gaseous Mo(OOH)Cl3 | ωB97X-D3(BJ) | magnitude of the dipole moment 3.09 D
gaseous RhH(EtCp)(OH)(CO) | ωB97X-D3(BJ) | magnitude of the dipole moment 3.21 D
gaseous Hf(iPr)(NMe2)3, name: tris(dimethylamido)(isopropyl)hafnium | ωB97M-V without VV10//ωB97X-D3(BJ) | permanent electric dipole moment 1.51 D
lanthanum–rhenium neutral-atom pair in isolation, positive sign corresponds to δ+ on Re, lowest electronic state obtained | scalar-relativistic r2SCAN | dipole moment at R = 1.5 Å -1.55 D | dipole moment at R = 1.6 Å -1.82 D | dipole moment at R = 1.8 Å -5.57 D | dipole moment at R = 2 Å -5.75 D | dipole moment at R = 2.2 Å -5.21 D
gaseous HfH2Cl2 | ωB97X-D3(BJ) | magnitude of the dipole moment 0.22 D
gaseous Sc(C13H28N3)3 (C13H28N3 has SMILES CC(C)N=C([N-]C(C)C)N(C(C)C)C(C)C), from the crystal with space group P21/c, 4 formula units per primitive cell, hypothetical packing copied from the Ce analogue | rev-vdW-DF2 | dipole moment magnitude 0.93 D | average Sc–N bond length 2.246 Å
gaseous RuH(SiCl3)(PhEt), PhEt: ethylbenzene | ωB97X-D3(BJ) | magnitude of the dipole moment 5.35 D
gaseous CoH2(SiH3)(PF3)3 | ωB97X-D3(BJ) | magnitude of the dipole moment 0.70 D
gaseous Ni(CH3C(O)O)Cp | ωB97X-D3(BJ) | magnitude of the dipole moment 0.40 D
gaseous Bi(C3HF6O)3(py)2 (C3HF6O has SMILES [O-]C(C(F)(F)F)C(F)(F)F), from the crystal with space group P32, Z = 3 per primitive cell | rev-vdW-DF2 | dipole moment magnitude 11.84 D | lowest vibrational frequency in the harmonic approximation 7 cm^-1 | average Bi–O bond length 2.164 Å | average Bi–N bond length 2.711 Å
gaseous RhH(GeH3)Cp(CO) | ωB97X-D3(BJ) | magnitude of the dipole moment 2.96 D
gaseous Sc(C2H5)2Cl | ωB97X-D3(BJ) | magnitude of the dipole moment 3.09 D